Calculated properties

formula; system; theory; remark; result
amorphous InZnO_x (In/Zn = 1/1); "In atom (bonded to 4 O; to 5 O without the defect; 2.59 Å from the defect) at interstitial H (charge -1; as a hydroxyl; nearest metals Zn at 2.5 Å, Zn at 2.5 Å, Zn at 2.6 Å, In at 2.6 Å and In at 2.6 Å)"; HSE06 on r²SCAN geometries; "such values missed their lab check, which had only other elements; a learned potential made the glass; metals trap two of the electrons, and in HSE06 such forms are almost never as stable as charge +1; the sign means little, as η is near 1"; quadrupole coupling constant C_Q of ¹¹⁵In -144 MHz
amorphous InGaZnO4; "In atom (bonded to 6 O; 3.23 Å from the defect) at an O vacancy holding one H (charge -1; as H on metal; the missing O was bonded to 2 Ga and 1 Zn; nearest metals In at 2.0 Å, In at 2.1 Å, In at 2.4 Å, Ga at 2.8 Å and Ga at 3.5 Å)"; r2SCAN; "such values missed their lab check, which had only other elements; a learned potential made the glass; it may ionize in a larger cell; metals trap two of the electrons, and in HSE06 such forms are almost never as stable as charge +1"; "quadrupole coupling constant C_Q of ¹¹⁵In 169 MHz; EFG tensor asymmetry 0.72"
a-InGaZnO (In:Ga:Zn = 3:1:1); "In atom (bonded to 5 O; to 6 O without the defect; 3.54 Å from the defect) at an O vacancy (charge +2; the missing O was bonded to 2 In, 1 Ga and 1 Zn; nearest metals Zn at 2.1 Å, In at 2.5 Å, In at 2.5 Å, Ga at 2.7 Å and In at 3.5 Å)"; HSE06 on r²SCAN geometries; "such values missed their lab check, which had only other elements; a learned potential made the glass; includes a lasting rearrangement of the glass"; quadrupole coupling constant C_Q of ¹¹⁵In -177 MHz
glassy In2O3; In atom (bonded to 5 O at 2.06 to 2.22 Å) (the lower in coupling of 2 such), sample 3, generated by quenching, no defect introduced; r²SCAN with semicore states; "such values missed their lab check, which had only other elements; a learned potential made the glass"; quadrupole coupling constant C_Q of ¹¹⁵In -245 MHz
a-InGaZnO (In:Ga:Zn = 4:1:1); "In atom (with a share of the trapped electrons; neighbours O at 2.21, 2.28, 2.32, 2.33 and 2.36 Å; nearest metal Ga at 3.23 Å; 1.97 Å from the defect) at an O vacancy (charge 0; the missing O was bonded to 3 In and 1 Zn; nearest metals In at 1.9 Å, In at 2.0 Å, In at 2.4 Å, Zn at 2.7 Å and Ga at 3.6 Å)"; HSE06 on r²SCAN geometries; "such values missed their lab check, which had only other elements; a learned potential made the glass; it may ionize in a larger cell; the sign means little, as η is near 1"; "quadrupole coupling constant C_Q of ¹¹⁵In 116 MHz; EFG tensor asymmetry 0.89"
amorphous In-Ga-Zn oxide (In:Ga:Zn = 2:2:1); In atom (bonded to 5 O at 2.05 to 2.57 Å), defect-free, quenched sample 2; HSE06 on r²SCAN geometries; "such values missed their lab check, which had only other elements; a learned potential made the glass"; quadrupole coupling constant C_Q of ¹¹⁵In 270 MHz
amorphous InZnO_x (In/Zn = 2/1); "In atom (bonded to 5 O; to 4 O without the defect; 3.57 Å from the defect) at an O vacancy (charge +2; the missing O was bonded to 3 In; nearest metals In at 2.2 Å, In at 2.2 Å, In at 2.8 Å, In at 3.3 Å and In at 3.6 Å)"; LAK on r²SCAN geometries; "such values missed their lab check, which had only other elements; a learned potential made the glass; includes a lasting rearrangement of the glass"; quadrupole coupling constant C_Q of ¹¹⁵In -216 MHz
a-InGaZnO (In:Ga:Zn = 3:1:2); In atom (bonded to 6 O at 2.14 to 2.27 Å), sample 1, generated by quenching, no defect introduced; LAK on r²SCAN geometries; "such values missed their lab check, which had only other elements; a learned potential made the glass"; quadrupole coupling constant C_Q of ¹¹⁵In 111 MHz
amorphous InGaO_x (In/Ga = 1/1); In atom (bonded to 6 O at 2.10 to 2.55 Å), sample 1, generated by quenching, no defect introduced; LAK on r²SCAN geometries; "such values missed their lab check, which had only other elements; a learned potential made the glass"; quadrupole coupling constant C_Q of ¹¹⁵In 237 MHz
amorphous In-Ga-Zn oxide (In:Ga:Zn = 10:1:1); "In atom (bonded to 6 O; 3.82 Å from the defect) at interstitial H (charge +1; as a hydroxyl; nearest metals Zn at 2.2 Å, In at 2.5 Å, In at 2.6 Å, In at 2.7 Å and In at 2.9 Å)"; LAK on r²SCAN geometries; "such values missed their lab check, which had only other elements; a learned potential made the glass"; quadrupole coupling constant C_Q of ¹¹⁵In -236 MHz